- GaAs (F-43m) with Be on 6.25% of the Ga sites (1.4×10²¹ cm⁻³), periodic array of neutral dopants, at the undoped r2SCAN lattice, no spin-orbit coupling: TASK on r2SCAN geometries (remark: not checked against measurements) undoped-host L-valley offset E<sub>L</sub> − E<sub>c</sub> 0.340 eV, change with doping in the height of the L valley above the conduction band edge -0.056 eV
- bulk GaAs (F-43m) in which 3.12% of the gallium sites are occupied by zinc (impurity density 6.9×10²⁰ cm⁻³), neutral dopants in a periodic supercell, undoped r2SCAN lattice parameters, without SOC: HSE06 on r2SCAN geometries (remark: not checked against measurements) undoped-host L-valley offset E<sub>L</sub> − E<sub>c</sub> 0.411 eV, change with doping in the height of the L valley above the conduction band edge 0.002 eV
- bulk SiGe (F-43m) in which Al substitutes for 6.25% of the Si (N_Al = 1.5×10²¹ cm⁻³), ordered alloy, periodic dopants in charge state q = 0, undoped lattice parameters from r2SCAN, w/o SOC: LAK on r2SCAN geometries (remark: not checked against measurements) undoped-host L-valley offset E<sub>L</sub> − E<sub>c</sub> 0.450 eV, change with doping in the height of the L valley above the conduction band edge 0.061 eV
- bulk GaAs (F-43m) in which C substitutes for 6.25% of the Ga (N_C = 1.4×10²¹ cm⁻³), neutral dopants in a periodic supercell, undoped r2SCAN lattice parameters, without SOC: TASK on r2SCAN geometries (remark: not checked against measurements; its carriers are neither clearly free nor bound) undoped-host L-valley offset E<sub>L</sub> − E<sub>c</sub> 0.340 eV
- GaAs (F-43m) with N on 3.12% of the As sites (6.9×10²⁰ cm⁻³), periodic array of neutral dopants, at the undoped r2SCAN lattice, no spin-orbit coupling: r²SCAN (remark: not checked against measurements) undoped-host L-valley offset E<sub>L</sub> − E<sub>c</sub> 0.409 eV, change with doping in the height of the L valley above the conduction band edge 0.541 eV
- SiGe (F-43m) with 6.25% of the Ge atoms replaced by Tl (1.5×10²¹ cm⁻³), ordered alloy phase, periodic dopants in the neutral charge state, undoped r2SCAN lattice vectors, spin-orbit effects omitted: TASK on r2SCAN geometries (remark: not checked against measurements) undoped-host L-valley offset E<sub>L</sub> − E<sub>c</sub> 0.541 eV, change with doping in the height of the L valley above the conduction band edge 0.042 eV
- GaAs (F-43m) with Te on 3.7% of the As sites (8.1×10²⁰ cm⁻³), periodic array of neutral dopants, at the undoped r2SCAN lattice, no spin-orbit coupling: LAK on r2SCAN geometries (remark: not checked against measurements) undoped-host L-valley offset E<sub>L</sub> − E<sub>c</sub> 0.272 eV, change with doping in the height of the L valley above the conduction band edge -0.022 eV
- SiGe (F-43m) with Ga on 6.25% of the Ge sites (1.5×10²¹ cm⁻³), ordered alloy, periodic array of neutral dopants, at the undoped r2SCAN lattice, no spin-orbit coupling: LAK on r2SCAN geometries (remark: not checked against measurements) undoped-host L-valley offset E<sub>L</sub> − E<sub>c</sub> 0.451 eV, change with doping in the height of the L valley above the conduction band edge 0.028 eV
- bulk SiGe (F-43m) in which N substitutes for 6.25% of the Si (N_N = 1.5×10²¹ cm⁻³), ordered alloy, periodic dopants in charge state q = 0, undoped lattice parameters from r2SCAN, w/o SOC: TASK on r2SCAN geometries (remark: not checked against measurements) undoped-host L-valley offset E<sub>L</sub> − E<sub>c</sub> 0.541 eV
- bulk GaAs (F-43m) in which 3.7% of the arsenic sites are occupied by germanium (impurity density 8.1×10²⁰ cm⁻³), neutral dopants in a periodic supercell, undoped r2SCAN lattice parameters, without SOC: TASK on r2SCAN geometries (remark: not checked against measurements) undoped-host L-valley offset E<sub>L</sub> − E<sub>c</sub> 0.337 eV, change with doping in the height of the L valley above the conduction band edge -0.011 eV
- bulk GaAs (F-43m) in which 1.56% of the gallium sites are occupied by zinc (impurity density 3.4×10²⁰ cm⁻³), neutral dopants in a periodic supercell, undoped r2SCAN lattice parameters, without SOC: r²SCAN (remark: not checked against measurements) undoped-host L-valley offset E<sub>L</sub> − E<sub>c</sub> 0.410 eV, change with doping in the height of the L valley above the conduction band edge -0.003 eV
- GaAs (F-43m) with Sn on 3.7% of the Ga sites (8.1×10²⁰ cm⁻³), periodic array of neutral dopants, at the undoped r2SCAN lattice, no spin-orbit coupling: r²SCAN (remark: not checked against measurements) undoped-host L-valley offset E<sub>L</sub> − E<sub>c</sub> 0.410 eV, change with doping in the height of the L valley above the conduction band edge -0.009 eV